{"formula": "NiO", "sg": "Fm-3m", "case": "(001) surface, 8.2 Å film", "xc": "DFT-PBE", "remark": "doubtful", "DOS within ~0.2 eV of E_F [states/eV per atom]": 0.965}